formula; symmetry; system; theory; remark; result
zinc-blende gallium monophosphide; F4̄3m; (Hᵢ + O_{P}) complex, charge 0, atom: Ga with 1 O at 1.99 Å and 3 P at 2.34 to 2.40 Å, 2.0 Å from the defect; r2SCAN ΔSCF; "such values missed their lab check, which had only other elements; one k-point can split like atoms by about 0.3 eV"; "Ga 2p core-level shift relative to the perfect crystal 0.38 eV; initial-state contribution to the Ga 2p core-level shift relative to the perfect crystal 0.17 eV; screening contribution to the Ga 2p binding-energy shift with respect to the pristine crystal 0.21 eV"
amorphous Ga-Zn oxide (Ga:Zn = 1:2); -; "Ga atom (with a share of the trapped electrons; neighbours O at 1.87, 1.89 and 1.99 Å; nearest metal Zn at 2.40 Å; 1.77 Å from the defect) at an O vacancy with one H 3.8 Å away (charge -1; as H on metal; the missing O was bonded to 2 Ga and 1 Zn; the metals nearest to the vacant site are Zn at 1.7 Å, Ga at 1.8 Å, Zn at 2.1 Å, Zn at 2.4 Å and Zn at 2.8 Å)"; LAK ΔSCF on r2SCAN geometries; "not checked against measurements; a learned potential made the glass; metals trap two of the electrons, and in HSE06 such forms are almost never as stable as charge +1; without the cell's charged background, about 0.2 eV higher per unit of positive charge"; Ga 2p XPS binding energy shift vs. the mean over Ga atoms in the defect-free film -0.44 eV
gallium zinc oxide (amorphous, 2 Ga per 1 Zn); -; "Ga atom (with a share of the trapped electrons; neighbours O at 1.86, 1.99 and 2.04 Å; nearest metal Zn at 2.56 Å; 3.43 Å from the defect) at interstitial H (charge -1; as a hydroxyl; nearest metals Ga at 2.4 Å, Ga at 2.4 Å, Ga at 2.7 Å, Zn at 2.8 Å and Ga at 3.1 Å)"; HSE06 ΔSCF on r2SCAN geometries; "not checked against measurements; a learned potential made the glass; metals trap two of the electrons; includes a lasting rearrangement of the glass; without the cell's charged background, about 0.2 eV higher per unit of positive charge"; Ga 2p XPS binding energy shift vs. the mean over Ga atoms in the defect-free film -0.73 eV
gallium zinc oxide (amorphous, 5 Ga per 1 Zn); -; "Ga atom (neighbours O at 1.78, 1.84, 1.88 and 2.09 Å; nearest metal Ga at 3.11 Å; 1.68 Å from the defect) at an O vacancy (charge +2; the missing O was bonded to 3 Ga; nearest metals Ga at 1.7 Å, Ga at 2.4 Å, Ga at 2.7 Å, Ga at 2.9 Å and Ga at 3.2 Å)"; HSE06 ΔSCF on r2SCAN geometries; "not checked against measurements; a learned potential made the glass; without the cell's charged background, about 0.2 eV higher per unit of positive charge"; Ga 2p XPS binding energy shift vs. the mean over Ga atoms in the defect-free film 0.48 eV
indium gallium oxide (amorphous, 1 In per 5 Ga); -; "Ga atom (neighbours O at 1.84, 1.93, 1.96 and 1.98 Å; H at 1.71 Å; nearest metal Ga at 2.66 Å; 1.71 Å from the defect) at interstitial H (charge -1; as H on metal; nearest metals Ga at 1.7 Å, Ga at 1.8 Å, Ga at 2.7 Å, Ga at 3.2 Å and Ga at 3.2 Å)"; r2SCAN ΔSCF; "not checked against measurements; a learned potential made the glass; usually not the lowest form at this charge; without the cell's charged background, about 0.2 eV higher per unit of positive charge"; Ga 2p XPS binding energy shift vs. the mean over Ga atoms in the defect-free film -0.32 eV
amorphous In-Ga-Zn oxide (In:Ga:Zn = 2:3:1); -; "Ga atom (neighbours O at 1.87, 1.88 and 1.93 Å; H at 1.53 Å; nearest metal Ga at 3.02 Å; 1.53 Å from the defect) at an O vacancy with one H 3.0 Å away (charge -1; as H on metal; the missing O was bonded to 2 Ga and 1 Zn; the metals nearest to the vacant site are Zn at 1.8 Å, In at 2.0 Å, In at 2.5 Å, Ga at 3.3 Å and Ga at 3.5 Å)"; HSE06 ΔSCF on r2SCAN geometries; "not checked against measurements; a learned potential made the glass; metals trap two of the electrons, and in HSE06 such forms are almost never as stable as charge +1; includes a lasting rearrangement of the glass; without the cell's charged background, about 0.2 eV higher per unit of positive charge"; Ga 2p XPS binding energy shift vs. the mean over Ga atoms in the defect-free film 0.14 eV
amorphous oxide with a metal composition of In:Ga:Zn = 1:4:1; -; "Ga atom (with a share of the trapped electrons; neighbours O at 1.92, 2.01, 2.04 and 2.11 Å; nearest metal Zn at 2.73 Å; 1.56 Å from the defect) at an O vacancy (charge 0; the missing O was bonded to 2 Ga and 1 Zn; nearest metals Ga at 1.6 Å, Zn at 1.7 Å, Ga at 2.2 Å, Ga at 2.6 Å and In at 3.3 Å)"; r2SCAN ΔSCF; "not checked against measurements; a learned potential made the glass"; Ga 2p XPS binding energy shift vs. the mean over Ga atoms in the defect-free film -0.75 eV
Al₂O₃ on (0001)-oriented GaN; -; "Ga atom (bonded to 1 H at 1.66 Å and 3 N at 1.92 to 1.94 Å; bonded to the added H; 0.9 Å into the GaN from the interface at the Ga face (0001) of GaN) at an O vacancy with added 2 H (charge +2; 0.9 Å into the amorphous Al2O3 from the interface at the Ga face (0001) of GaN) in a stack"; PBEsol ΔSCF on HSE06 geometries; "atoms' shifts narrowly missed their lab check; one small model of the interface; the glass has partly ordered"; "Ga 2p binding energy shift with respect to the same atom without the defect 0.72 eV; initial-state part of the defect-induced Ga 2p BE shift (same atom, with vs. without the defect) 1.01 eV; final-state component of the Ga 2p CLS vs. the same atom in the defect-free cell -0.29 eV"